First-principles data

Within r2SCAN, the MgZnO2(100) surface in Cmmm, No. 65 (15.5 Å slab) is found to have a surface energy of 3.2 J/m².
Within LDA, the Sc2AlN3(010) surface in Immm, No. 71 (4.5 Å slab) (remark: doubtful: it includes the strain energy of another functional's geometry) is found to have a surface energy of 1.3 J/m².
the MnFe2Co(110) surface in P4mm, No. 99 (8.0 Å slab) was studied in rev-vdW-DF2 (remark: doubtful: it includes the strain energy of another functional's geometry), where its surface energy equals 2.9 J/m².
the Ti4Al2CN(10-10) surface in P-3m1, No. 164 (7.9 Å slab) was studied in PBE, where its surface energy equals 2.5 J/m².
Within PBE, the HfTi3(100) surface in Imm2, No. 44 (4.5 Å slab) (remark: doubtful: it includes the strain energy of another functional's geometry) is found to have a surface energy of 1.9 J/m².
The (10-10) surface of InGaN2 in R-3m (5.5 Å film) was studied in LDA (remark: doubtful: it includes the strain energy of another functional's geometry), where its surface energy equals 1.4 J/m².
The (11-20) surface of MgSiN2 in P3m1 (9.3 Å film) was studied in SevenNet-0+D3(BJ) (machine-learned potential), where its surface energy equals 1.3 J/m².
The (110) surface of LaMgSi in I41md (7.7 Å film) was studied in PBEsol (remark: doubtful: it includes the strain energy of another functional's geometry), where its surface energy equals 1.0 J/m².
Within SevenNet-l3i5 (machine-learned potential), the TiMo(100) surface in Cmmm, No. 65 (6.3 Å slab) is found to have a surface energy of 2.1 J/m².
the Ru2CoPtAl4(110) surface in P4/mmm, No. 123 (4.2 Å slab) was studied in PBEsol, where its surface energy equals 2.3 J/m².
Within BLYP, the (100) surface of Ru5Si3 in Pbam (5.2 Å film) (remark: doubtful: it includes the strain energy of another functional's geometry) is found to have a surface energy of 1.8 J/m².
The (11-20) surface of In2BAs3 in P3m1 (4.1 Å film) was studied in PBE, where its surface energy equals 0.1 J/m².